Calculated properties

| crystal | space group | case | functional | remark | result |
|---|---|---|---|---|---|
| alpha-Ga₂O₃ | R-3c | As dopant on an O site (AsO), q = +5, As relaxed off-site to a vacancy–interstitial-like geometry, no electron–phonon scattering, isotropic average | r2SCAN + T-matrix and Boltzmann transport | this method missed its lab check on dopants that give free carriers; the defect's scattering is probably a little low; rough, as it's largely extrapolated to long waves; rough, as a distortion around the defect is nearly unstable | 300 K lattice thermal conductivity at a defect density of 1E21 cm-3 3.46 W m⁻¹ K⁻¹ |
| 3C-SiC | - | Mg dopant on a C site (MgC), off-site Mg (Mg_i-vacancy-like), q = +1, spin moment 1 μB per defect, n_def = 1×10²⁰ cm⁻³, carrier scattering not included | r2SCAN + T-matrix and Boltzmann transport | this method missed its lab check on dopants that give free carriers; the defect's scattering is probably a little low; leaves out scattering by the defect's spin or reorientation; may not be converged in the phonon mesh; rough, as its electronic state depends on the k-points | kL (T = 300 K, boundary scattering length 20 nm) 24.5 W m⁻¹ K⁻¹; kL (T = 300 K, boundary scattering length 100 nm) 44.5 W m⁻¹ K⁻¹; kL (T = 300 K, boundary scattering length 1000 nm) 63.6 W m⁻¹ K⁻¹ |
| zinc-blende AlP | - | interstitial Ni atom (Niᵢ), neutral, defect concentration 1 × 10²⁰ cm⁻³ | r2SCAN + T-matrix and Boltzmann transport | this method missed its lab check; rough, as an atom is too loosely held to be harmonic | kL (T = 300 K, boundary scattering length 20 nm) 12.4 W m⁻¹ K⁻¹; kL (T = 300 K, boundary scattering length 100 nm) 27.2 W m⁻¹ K⁻¹; kL (T = 300 K, boundary scattering length 1000 nm) 47.3 W m⁻¹ K⁻¹ |
| wurtzite ZnO | - | Pt dopant on a Zn site (PtZn), neutral charge state, 2 unpaired e⁻, Pt relaxed off the lattice site, 1e20 cm⁻³ | HSE06 (partly with r2SCAN force constants) + T-matrix and Boltzmann transport | the same calculation in r2SCAN missed its lab check; leaves out scattering by the defect's spin or reorientation | lattice thermal conductivity perpendicular to the c axis at room temperature 22.7 W m⁻¹ K⁻¹; phonon thermal conductivity parallel to the c-axis at room temperature 26.4 W m⁻¹ K⁻¹ |
| wurtzite AlN | P63mc | Pd on Al's site, charge -3, no free-carrier scattering, averaged over directions | HSE06 (partly with r2SCAN force constants) + T-matrix and Boltzmann transport | the same calculation in r2SCAN missed its lab check on dopants that give free carriers; the defect's scattering is probably a little low; from a small supercell, whose images affect the defect strongly; rough, as an atom is too loosely held to be harmonic | lattice thermal conductivity at room temperature for a defect concentration of 1 × 10¹⁷ cm⁻³ 338 W m⁻¹ K⁻¹; kL (300 K, defect conc. 1e18 cm⁻³) 324 W m⁻¹ K⁻¹; lattice thermal conductivity at room temperature for a defect concentration of 1 × 10¹⁹ cm⁻³ 250 W m⁻¹ K⁻¹; phonon thermal conductivity at room temperature and a defect density of 1 × 10²⁰ cm⁻³ 98.9 W m⁻¹ K⁻¹; 300 K lattice thermal conductivity at a defect density of 1E21 cm-3 23.3 W m⁻¹ K⁻¹ |
| GaInZnO₄ | R3m | Gd dopant on an In site (GdIn), ordered supercell, charge state 0, 1E+20 defects/cc, isotropic average | r2SCAN + T-matrix and Boltzmann transport | this method missed its lab check; the real, disordered material conducts heat much less well | lattice thermal conductivity κL at room temperature in the mass-only approximation for defect scattering 23.2 W m⁻¹ K⁻¹; lattice thermal conductivity at room temperature with defect scattering from force-constant changes only 23.2 W m⁻¹ K⁻¹ |
| β-Si3N4 | P63/m | As on Si's site, charge -3, As relaxed off the site, like an interstitial beside a vacancy, no free-carrier scattering, averaged over directions | HSE06 (partly with r2SCAN force constants) + T-matrix and Boltzmann transport | the same calculation in r2SCAN missed its lab check on dopants that give free carriers; the defect's scattering is probably a little low; rough, as it's largely extrapolated to long waves; this method makes the pure crystal's conductivity far too high | 300 K lattice thermal conductivity at a defect density of 1E21 cm-3 23.3 W m⁻¹ K⁻¹ |
| α-Al₂O₃ | R-3c | interstitial Mn atom (Mnᵢ), charge state +3, 2 unpaired electrons, free-carrier scattering neglected, defect concentration 1 × 10²⁰ cm⁻³, directionally averaged | r2SCAN + T-matrix and Boltzmann transport | this method missed its lab check on dopants that give free carriers; the defect's scattering is probably a little low; leaves out scattering by the defect's spin or reorientation | lattice thermal conductivity at room temperature with defect scattering from force-constant changes only (defect mass neglected) 29.7 W m⁻¹ K⁻¹ |